DFT results

Within r2SCAN, Hf6N2O (No. 162) (under 7.5 GPa) is found to have a lattice parameter a of 5.506 Å, a lattice constant c of 5.049 Å, a ρ of 13.97 g/cc, an average nearest-neighbor distance of 2.219 Å, a minimum first-shell distance around Hf of 2.215 Å and a longest Hf bond length in the first coordination shell of 2.246 Å.